Q: What does r2SCAN give for Ca₅Pd₄In (P4/mmm)?
A: The atomic volume is 22.8 Å³ per atom.

Q: What does r2SCAN give for PtGe₄ (P4/nbm)?
A: The C11 is 149 GPa, the C12 is 57.7 GPa, the C13 is 63.2 GPa, the C33 is 122 GPa, the C44 is 17.2 GPa and the C66 is 54.8 GPa.

Task: estimate the r²SCAN+U result for Mo₂O₂(PO₄)(P₂O₇) (Cc).
Answer: electron DOS effective mass 13 m0, effective DOS Nc (T = 300 K) 1.1e+21 per cm³, energy difference from the first conduction band to the next with the same spin 0.00 eV, E_CBM(opposite spin) − E_CBM 0.07 eV, mh* 15 m0 and hole DOS mass mdh 7.7 m0

Q: What does r²SCAN shifted to the HSE06 gap give for TbErAc₂O₆ (P2₁/c)?
A: The n∞ is 1.99, the optical dielectric constant is 3.96, the refractive index at 589 nm is 2.02, the long-wavelength birefringence is 0.032, the birefringence at a wavelength of 589 nm is 0.034 and the V-number is 43.

Q: What does r²SCAN+rVV10 shifted to the HSE06 gap give for Cs2LiCaBr5 (Cmc21)?
A: The refractive index for 589 nm light polarised parallel to the a-axis is 1.73, the refractive index nb at 589 nm is 1.73 and the refractive index for 589 nm light polarised parallel to the c-axis is 1.71.

Q: What does HSE06 give for LiWP₂O₇ (P2₁)?
A: The calculated min. direct gap is 3.70 eV.

Task: estimate the r2SCAN result for Sc4TiCu5 (P4/mmm).
Answer: magnetic moment 0.12 μ_B/atom

Task: estimate the r2SCAN result for Ca2Pt3In (R-3m).
Answer: calculated fundamental gap including spin–orbit effects 0.00 eV